DFT results

Crystal & System & Method & Remark & Reaction energy E_rxn, non-interacting separate adsorbates [eV] \\
\hline
bond-breaking step H2O* → OH* + hydrogen adatom on ruthenium (0001) with a preadsorbed CH3 density of 6.9 nm⁻² & in-plane cell area 1.02 nm² & RPBE//rev-vdW-DF2 & not checked against measurements & -0.14 \\